DFT results

We ran r²SCAN on a neutral titanium vacancy defect (site 1 of 2) in CoTi3S6 (R-3) (supercell of 30 atoms) (remark: doubtful: the cells may be in different spin or electronic states, so their differences needn't come from the stated change) and found that its density of states within about 0.4 eV of the Fermi level is 0.393 states/eV per atom.

When a neutral gallium antisite on the indium site (next to 9 In and 2 Sn) in Sn2GaIn6 (C2/m) (supercell of 27 atoms) is calculated with HSE, the density of states within about 0.4 eV of the Fermi level is 0.409 states/eV per atom.

When Mg6VFeO8 (P4/mmm) is calculated with LDA, the density of states within about 0.4 eV of the Fermi level is 0.295 states/eV per atom, the spin polarisation near the Fermi level is -14.82 % and the largest spin moment on one atom is 3.301 μB.

We ran OFR2 on FeAs4(110) (C2/m) (t_film = 10.5 Å) (remark: doubtful: it includes the strain energy of another functional's geometry) and found that its surface energy is 1.39 J/m².